Computed values

## CrZr2AsSe4 (R-3m)
r2SCAN+rVV10 results
remark: the magnetic order is undecided
maximum magnetic moment on an individual atom: 2.85 μ_B
μ0M: 0.00 T
absolute DOS spin polarization at EF: 0.00 %
energy change from FM to the most stable non-FM ordering: -1 meV per magnetic atom

## pseudobrookite-type Sc2TiO5
r2SCAN+U results
mass density: 3.61 g/cm3

## Cu4(SO4)Se (P4/n)
r2SCAN+rVV10 results
theoretical bandgap energy: 0.14 eV

## HfAl3Si (Cmcm)
DFT (r2SCAN) results
mass density: 5.87 g/cm3
decomposition energy (negative if stable): 152 meV atom⁻¹
cohesion energy: 4.56 eV atom⁻¹
Fermi-level density of states: 0.57 per eV per atom